First-principles data

Calculations on an O atom (bonded to C, and to Hf of the surface; accepting an H bond from N) of intact adsorbed HCOOH on aminated (001) surface of monoclinic HfO<sub>2</sub> with 3.8 bridging NH<sub>2</sub> and 3.8 bridging OH groups per nm² (adsorbate coverage of 0.95 per nm²) with r²SCAN on r²SCAN+rVV10 geometries (remark: the surface is metastable, as it has a lower form; at best metastable, as a reacted form is lower) yield a net Bader charge of the oxygen atom in the ground state of -1.23 e.